First-principles data

With r2SCAN, we obtain for BaLa2Ag (P4mm) a ρλ along the worst axis of 30.9 ×10⁻¹⁶ Ω m² and a transport spin polarization of 1 %.